Simulation summary

Formula, Symmetry, Case, Functional, Calculated energy gap [eV], lab value
MoTi2Al, Fm-3m, constrained to the MoMn2Al lattice, HSE06 hybrid DFT, 0.00, -
ZrSe2, Cmc21, -, DD-RSH-CAM, 1.09, ZrSe2 (P-3m1): band gap = 1.2 eV
MgCd3S3Se, Cm, -, DFT-LDA, 0.99, -
Ba2ScO3, Immm, -0.75% uniaxial strain along [001], DFT (PBEsol), 0.00, -